First-principles data

Q: What does HSE06 hybrid DFT give for the (100) face of matlockite-type BaFI (space group P4/nmm, no. 129) (6.9 Å film)?
A: The calculated VBM–CBM gap is 4.07 eV.

Task: estimate the DFT (PBEsol) result for V2GeO6 (space group C2/m, no. 12).
Answer: longitudinal wave speed c_L in a polycrystal 6.521 km s⁻¹, transverse elastic wave velocity in the polycrystal 3.346 km s⁻¹ and Debye temperature from elastic wave velocities 516.0 K

Task: estimate the r2SCAN meta-GGA result for Hf-site Cu (Cu_Hf) in 1T-HfS2 (space group P-3m1, no. 164) (1 in 9) (remark: doubtful: it includes the strain energy of another functional's geometry).
Answer: substitution energy 7.13 eV

Task: estimate the r²SCAN+D3(BJ) result for V2SeS3N6Cl4 (space group P1).
Answer: ρ_calc 2.844 g cm⁻³, average distance from each atom to its closest neighbor 1.804 Å, cell parameter a 5.642 Å, b lattice parameter 6.908 Å, c-axis length 7.740 Å and average distance from S to its 2 nearest neighbors 1.572 Å

Task: estimate the PBEsol+DMFT result for Tl4Cr2F2I5Cl (space group C2/m).
Answer: largest long-lived d-shell local moment in the paramagnetic state 3.941 μ_B and max. instantaneous d moment 3.977 μ_B

Task: estimate the HSE12s result for the (010) face of PdRb2O2 (space group Immm, no. 71) (6.1 Å film).
Answer: calculated VBM–CBM gap 1.30 eV

Task: estimate the PET-OMat-S (machine-learned potential) result for In-site Au (Au_In) in corundum-type In2O3 (space group R-3c, no. 167) (1 in 12).
Answer: substitution energy 5.26 eV

Task: estimate the PBEsol+U result for AmCl3 (space group P63/m, no. 176) (remark: doubtful).
Answer: N(E) within ~0.4 eV of E_F 0.002 states/eV per atom

Task: estimate the OFR2 result for GaIr2YSi (space group P4/nmm, no. 129).
Answer: N(E) within ~0.2 eV of E_F 0.571 states/eV per atom

Q: What does r2SCAN meta-GGA give for the (110) face of Rh4Mo (space group I4/m, no. 87) (12.8 Å film)?
A: The calculated VBM–CBM gap is 0.00 eV.

Q: What does r2SCAN meta-GGA give for O-site F (F_O) (next to 1 Sc and 2 V) in V3Sc2O8 (space group C2/m, no. 12) (1 in 16)?
A: The cell parameter a is 10.61 Å, the b lattice parameter is 5.825 Å, the c-axis length is 4.923 Å, the doped-site bond distance d_avg, averaged over the 3 nearest neighbours is 2.095 Å and the relative change in volume per atom is 1.246 %.

Q: What does DFT (PBEsol) give for a (100)-cut slab of ScGeO (about 7 Å thick (on the ordered crystal's own axes), with Lu for the outermost Sc)?
A: The work function φ is 3.67 eV.